InF3 (R-3c), Sn substituting for In, 25% Sn | r2SCAN meta-GGA (remark: doubtful) | lattice constant a: 5.402 Å | lattice constant c: 14.67 Å | change in volume per atom: 4.487 %
CuPt-ordered Ga2PAs (R3m), Te substituting for As, 14.3% Te | DFT (PBE) | lattice constant a: 4.014 Å | lattice constant c: 19.72 Å | mean distance from the doped site to its 4 nearest neighbours: 2.705 Å | change in volume per atom: 3.088 %
B1 LiH, Li-site Pb, 1 out of 27 | DFT (PBEsol) | lattice constant a: 4.071 Å | mean distance from the doped site to its 6 nearest neighbours: 2.302 Å | change in volume per atom: 6.950 %
LiLa₄AuO₈ (Cmmm), La-site Sr (site 2 of 2), 1 out of 8 | DFT (PBEsol) | lattice constant a: 5.705 Å | lattice constant b: 12.44 Å | lattice constant c: 5.707 Å | mean distance from the doped site to its 4 nearest neighbours: 2.464 Å | change in volume per atom: 0.658 %
KLiSnN₂ (P4̄m2), Sn-site In, 16.7% In doping | r2SCAN meta-GGA | lattice constant a: 3.725 Å | lattice constant c: 6.232 Å | mean distance from the doped site to its 4 nearest neighbours: 2.167 Å | change in volume per atom: 0.918 %
CuAu-ordered GaAlAs2 (P-4m2), Se substituting for As, 1 in 16 | DFT (PBEsol) | lattice constant a: 4.022 Å | lattice constant c: 5.689 Å | mean distance from the doped site to its 4 nearest neighbours: 2.552 Å | change in volume per atom: 0.860 %
beta-Si₃N₄, Si-site Ge, 1 out of 12 | DFT (PBEsol) | lattice constant a: 7.658 Å | lattice constant c: 2.925 Å | mean distance from the doped site to its 4 nearest neighbours: 1.823 Å | change in volume per atom: 1.380 %
Ga3Al2InN3P3 (P31m) | DFT (PBE) | lattice constant a: 6.178 Å | lattice constant c: 5.922 Å
SrCaF4 (P4/mmm) | DFT (PBEsol) | lattice constant a: 3.946 Å | lattice constant c: 5.617 Å | density: 3.866 g/cm³ | mean distance to the nearest neighbour: 2.397 Å | mean distance from Ca to its 8 nearest neighbours: 2.384 Å
Pb3S2Se (P-3m1) | DFT (PBEsol) | lattice constant a: 4.215 Å | lattice constant c: 20.67 Å
Li₃Sb (P6₃/mmc) | DFT-LDA | lattice constant a: 4.565 Å | lattice constant c: 8.115 Å; vs experiment: a = 4.71, c = 8.326 Å (hexagonal Na3As (D0_18) type, high-temperature modification)
rutile GeO₂, O-site N, 1 out of 16 | r2SCAN meta-GGA | lattice constant a: 4.424 Å | lattice constant c: 2.880 Å | mean distance from the doped site to its 3 nearest neighbours: 1.919 Å | change in volume per atom: 0.961 %
BaAl₄ (I4/mmm), Al-site Ga (5-fold site), +1.5% biaxial strain in the (001) plane, 1/20 doping | DFT-LDA | lattice constant a: 4.544 Å | lattice constant c: 11.04 Å | mean distance from the doped site to its 5 nearest neighbours: 2.652 Å | change in volume per atom: -0.337 %
hexagonal Li3P (P63/mmc), As substituting for P, under +2% of biaxial strain in the (0001) plane, 1 in 18 | DFT (PBEsol) | lattice constant a: 4.314 Å | lattice constant c: 7.509 Å | mean distance from the doped site to its 11 nearest neighbours: 2.686 Å | change in volume per atom: 0.172 %
CuCrSnS4 (Imma), Hf substituting for Sn, 1 in 4 | DFT (PBEsol) | lattice constant a: 7.014 Å | lattice constant b: 7.231 Å | lattice constant c: 10.05 Å | mean distance from the doped site to its 6 nearest neighbours: 2.517 Å | change in volume per atom: -0.662 %
CoCO₃ (R3̄c), Co-site Cd, 1 out of 8 | r2SCAN meta-GGA (remark: not the ground state) | lattice constant a: 4.696 Å | lattice constant c: 14.98 Å | mean distance from the doped site to its 6 nearest neighbours: 2.263 Å | change in volume per atom: 3.153 %
BaSbBr (Fdd2) | DFT (PBEsol) | lattice constant a: 5.150 Å | lattice constant b: 10.25 Å | lattice constant c: 17.15 Å | density: 4.976 g/cm³ | mean distance to the nearest neighbour: 3.079 Å | shortest distance between two atoms: 2.910 Å
In₂GaAsSb₂ (P3m1), In-site Pb (next to 4 Sb), 25% Pb doping | DFT (PBEsol) | lattice constant a: 4.421 Å | lattice constant c: 22.27 Å | mean distance from the doped site to its 4 nearest neighbours: 2.953 Å | change in volume per atom: 3.099 %
MgGaAlO4 (Imma) | DFT (PBE) | lattice constant a: 5.832 Å | lattice constant b: 5.913 Å | lattice constant c: 8.333 Å
Li₃Cd (Fm3̄m) | DFT (PBEsol) | lattice constant a: 6.565 Å
GeSi9 (Cm) | r2SCAN meta-GGA | lattice constant a: 6.690 Å | lattice constant b: 3.864 Å | lattice constant c: 15.90 Å
Cs3GaCl6 (Fm-3m) | DFT (PBEsol) | lattice constant a: 11.06 Å | density: 3.343 g/cm³ | mean distance to the nearest neighbour: 2.761 Å | mean distance from Cs to its 6 nearest neighbours: 3.674 Å
KNaLi₂Te₂ (Pmma) | DFT (PBEsol) | lattice constant a: 6.556 Å | lattice constant b: 6.587 Å | lattice constant c: 7.489 Å
WMoN₂ (P3m1), N-site C (next to 1 Mo and 3 W), 1 out of 18 | DFT (PBEsol) | lattice constant a: 2.922 Å | lattice constant c: 6.266 Å | mean distance from the doped site to its 4 nearest neighbours: 2.037 Å | change in volume per atom: 0.471 %